DFT results

crystal & system & theory & remark & transition-state level on the energy profile, with the gas-phase reactant as zero [eV] \\
\hline
splitting of adsorbed O$_2$ into 2 adsorbed oxygen atoms on the ruthenium (0001) surface carrying 9.8 CO species per square nanometer & 1.02 nm² cell & optB88-vdW//rev-vdW-DF2 & the same calculation in rev-vdW-DF2 missed its lab check on clean surfaces' barriers; any barrier to entering the layer is left out & -1.84 \\
reaction Mo(CH2CHCH2)Cp(CO)2* → MoCp(CO)2* + CH2CHCH2* on Mo(110) precovered with 4.6 O per nm² & 1.75 nm² cell & RPBE//rev-vdW-DF2 & any barrier to entering the layer is left out & -1.34 \\